{"compound": "4H-silicon carbide", "space_group": "P63mc", "system": "Cl_C–As_Si pair, hh configuration (C at an h site, Si at an h site), magnetic moment 1 μB in charge state +1 and 0 μB in charge state 0", "method": "r2SCAN + one-dimensional multiphonon theory with HSE06 coupling", "remark": "depends on the cell's size; from an extrapolated curve; other routes probably dominate; such values missed their lab check badly, and real capture can be far faster", "hole capture cross section by direct multiphonon emission at 300 K for the defect in charge state 0 [cm²]": 2.4e-24}
{"compound": "monoclinic hafnium oxide", "space_group": "P21/c", "system": "Si_Hf–Nb_Hf pair, M_tot = 2 μ_B at q = -1, M_tot = 1 μ_B at q = -2, metastable state at q = -2", "method": "r2SCAN + one-dimensional multiphonon theory with HSE06 coupling", "remark": "from an extrapolated curve; such values missed their lab check badly, and real capture can be far faster", "electron capture cross-section σn at 300 K via direct multiphonon emission, defect charge q = -1 before capture [cm²]": 9.9e-19}
{"compound": "corundum (alumina)", "system": "N_i center, μ_tot(q = +1) = 2 μB, μ_tot(q = 0) = 1 μB", "method": "r2SCAN + one-dimensional multiphonon theory with HSE06 coupling", "remark": "the same atoms are lower as another defect; such values missed their lab check badly, and real capture can be far faster", "hole capture cross section by direct multiphonon emission at 300 K for the defect in charge state 0 [cm²]": 2.8e-16}
{"compound": "c-silicon", "system": "F_i–Zn_Si pair, μ_tot(q = 0) = 1 μB, μ_tot(q = -1) = 0 μB", "method": "DD-r2SCAN + one-dimensional multiphonon theory with HSE06 coupling", "remark": "from an extrapolated curve; other routes probably dominate; such values missed their lab check badly, and real capture can be far faster", "electron capture cross-section σn at 300 K via direct multiphonon emission, defect charge q = 0 before capture [cm²]": 1.4e-19, "hole capture cross section by direct multiphonon emission at 300 K for the defect in charge state -1 [cm²]": 7.7e-16}
{"compound": "monoclinic IGZO", "space_group": "P2/m", "system": "V_Zn–Al_Zn pair, cation-ordered structure, total magnetic moment 1 μB for q = +2 and 0 μB for q = +1", "method": "HISS + one-dimensional multiphonon theory with HSE06 coupling", "remark": "one charge is never the lowest (negative U); other routes probably dominate; such values missed their lab check badly, and real capture can be far faster", "electron capture cross-section σn at 300 K via direct multiphonon emission, defect charge q = +2 before capture [cm²]": 9.1e-16}
{"compound": "wurtzite gallium nitride", "space_group": "P63mc", "system": "V_N–Mg_Ga pair, μ_tot(q = +2) = 0 μB, μ_tot(q = +1) = 1 μB", "method": "HSE06 + one-dimensional multiphonon theory", "remark": "one charge is never the lowest (negative U); from an extrapolated curve; other routes probably dominate; such values missed their lab check badly, and real capture can be far faster", "electron capture cross-section σn at 300 K via direct multiphonon emission, defect charge q = +2 before capture [cm²]": 3.3e-18, "electron capture cross-section σn at 150 K via direct multiphonon emission, defect charge q = +2 before capture [cm²]": 1.5e-19, "electron capture cross-section σn at 450 K via direct multiphonon emission, defect charge q = +2 before capture [cm²]": 3.8e-17, "direct multiphonon rate coefficient for electron capture at T = 300 K into the defect with initial charge q = +2 [cm³/s]": 8.7e-11, "apparent activation energy for thermally activated electron capture, from σn(T) near 300 K, capture at charge +2 [eV]": 0.15}